{"formula": "Ti3VMn4B4", "sg": "Amm2", "xc": "PBEsol", "mean bond length at the Ti site for 15-fold coordination [Å]": 2.581}